Computed values

Compound, Symmetry, Method, E_f [eV atom⁻¹]
MgNb2Pt9, P4/mmm, HSE, -0.80